Calculated properties

Within rev-vdW-DF2, a bilayer of BiTeI (I-Bi-Te from the bottom) on BiTeI (Te-Bi-I from the bottom) sliding from AbC AcB to AbC BaC stacking (sites lettered from the bottom, anions in capitals) (remark: the same calculation in r2SCAN+rVV10 missed its lab check; sensitive to the choice of valence shells) is found to have a width of a shear domain wall (Frenkel-Kontorova model) of 3.05 nm.
Within rev-vdW-DF2, the AcBbA BcCaB to AcBbA CaAbC sliding transition in a bilayer of α-In₂Se₃-type In₂S₃ with the fourfold sides facing (at -4% biaxial strain, sites lettered from the bottom, anions in capitals) (remark: the same calculation in r2SCAN+rVV10 missed its lab check; a layer's own planes slip at some shifts, so it may keep its form only by symmetry) is found to have a width of a shear domain wall (Frenkel-Kontorova model) of 3.93 nm.
Within rev-vdW-DF2, a parallel GaSe bilayer along the AbbA BccB → AbbA CaaC sliding path (under a vertical pressure of 1 GPa, sites lettered from the bottom, anions in capitals) (remark: the same calculation in r2SCAN+rVV10 missed its lab check; sensitive to the choice of valence shells) is found to have a width of a shear domain wall (Frenkel-Kontorova model) of 3.32 nm.
Within rev-vdW-DF2, a two-layer WSSe stack with atomic planes Se, W, S, S, W, Se from bottom to top, under interlayer sliding from AbA BcB into AbA CaC stacking (at -4% biaxial strain, sites lettered from the bottom, anions in capitals) (remark: the same calculation in r2SCAN+rVV10 missed its lab check; sensitive to the choice of valence shells) is found to have a width of a shear domain wall (Frenkel-Kontorova model) of 4.72 nm.
Within DFT-LDA, a two-layer MoSSe stack with atomic planes S, Mo, Se, Se, Mo, S from bottom to top, under interlayer sliding from AbA BcB into AbA CaC stacking (at -4% biaxial strain, sites lettered from the bottom, anions in capitals) (remark: the same calculation in r2SCAN+rVV10 missed its lab check) is found to have a width of a shear domain wall (Frenkel-Kontorova model) of 4.61 nm.
bilayer AlS (GaSe-type, parallel) under interlayer sliding AbbA BccB → AbbA CaaC (sites lettered from the bottom, anions in capitals) was studied in DFT-LDA (remark: the same calculation in r2SCAN+rVV10 missed its lab check), where its width of a shear domain wall (Frenkel-Kontorova model) equals 4.56 nm.
a parallel bilayer of WSi2N4 sliding from AbBcBbA BcCaCcB to AbBcBbA CaAbAaC stacking (at -2% biaxial strain, sites lettered from the bottom, anions in capitals) was studied in optB86b-vdW (remark: the same calculation in r2SCAN+rVV10 missed its lab check), where its width of a shear domain wall (Frenkel-Kontorova model) equals 8.04 nm.